## stack of MoS2, WS2 and WS2 (bottom to top) in AbA BaB CbC stacking, atomic planes listed from the bottom, A/B/C for anions, layers strained to share one in-plane unit cell
rev-vdW-DF2 with spin-orbit coupling results
remark: not checked against measurements
fraction of the CBM state localized on layer 2 from the bottom: 40 %
fraction of the CBM state localized on layer 3 from the bottom: 21 %

## a stack of WSe2, MoSe2 and WSe2 (bottom to top) in AbA BcB CaC stacking, sites lettered from the bottom, anions in capitals, strained to a common lattice
HSE06 on r2SCAN+rVV10 geometries results
remark: not checked against measurements
fraction of the CBM state localized on layer 2 from the bottom: 100 %
fraction of the CBM state localized on layer 3 from the bottom: 0.00 %

## a 3-layer stack of MoS2 in AbA BcB CbC stacking, sites lettered from the bottom, anions in capitals
r2SCAN+rVV10 results
remark: not checked against measurements
fraction of the CBM state localized on layer 2 from the bottom: 0.00 %
fraction of the CBM state localized on layer 3 from the bottom: 0.00 %

## a stack of α-In2Se3 (fourfold side down), α-In2Se3 (fourfold side down) and α-In2Se3 (fourfold side up) (bottom to top) in AbBcA CbBaC AcBbA stacking, sites lettered from the bottom, anions in capitals
HSE06 on r2SCAN+rVV10 geometries results
remark: not checked against measurements
fraction of the CBM state localized on layer 2 from the bottom: 6 %
fraction of the CBM state localized on layer 3 from the bottom: 1 %

## stack of α-In2Se3-type Ga2Se3 (fourfold side up), α-In2Se3-type Ga2Se3 (fourfold side down) and α-In2Se3-type Ga2Se3 (fourfold side up) (bottom to top) in AcBbA BcCaB CbAaC stacking, atomic planes listed from the bottom, A/B/C for anions and a/b/c for cations
rev-vdW-DF2 with spin-orbit coupling results
remark: not checked against measurements
fraction of the CBM state localized on layer 2 from the bottom: 41 %
fraction of the CBM state localized on layer 3 from the bottom: 27 %

## 3-layer WSe2 slab with the stacking sequence AbA BcB AbA, atomic planes listed from the bottom, A/B/C for anions and a/b/c for cations
HSE06 on r2SCAN+rVV10 geometries results
remark: not checked against measurements
fraction of the CBM state localized on layer 2 from the bottom: 42 %
fraction of the CBM state localized on layer 3 from the bottom: 29 %

## a 3-layer stack of H-MoTe2 in AbA CaC AcA stacking, sites lettered from the bottom, anions in capitals
HSE06 on r2SCAN+rVV10 geometries results
remark: not checked against measurements
fraction of the CBM state localized on layer 2 from the bottom: 52 %
fraction of the CBM state localized on layer 3 from the bottom: 33 %

## 3-layer stack of GaS in AbbA CaaC AbbA stacking, atomic planes listed from the bottom, A/B/C for anions and a/b/c for cations
rev-vdW-DF2 with spin-orbit coupling results
remark: not checked against measurements
fraction of the CBM state localized on layer 2 from the bottom: 41 %
fraction of the CBM state localized on layer 3 from the bottom: 30 %